Crystal, System, Functional, Interatomic distance of the newly created W-H bond in the reaction product [Å]
α-cristobalite SiO2(101) with 4.9 single silanols per nm², "reaction O-WF5* + H2 → O-WHF4* + HF (co-reactant's ligand exchange; following O-H* + WF6 → O-WF5* + HF; the grafted W is bonded to one O of the surface), 1.63 nm² cell", r2SCAN+rVV10, 1.68